Simulation summary

We ran r2SCAN on the (111) surface of B2 PdCu (Pm-3m) (ending in Pd over Cu) and found that its electron work function is 4.63 eV.